Computed values

compound & system & functional & length of the new Si-P bond in the product [Å] & length of the new N-In bond in the product [Å] \\
\hline
bare InP(110) & reaction SiH3(NiPr2) → SiH3* + NiPr2* (dissociative adsorption), 1.47 nm² cell & r2SCAN+rVV10 & 2.23 & 2.09 \\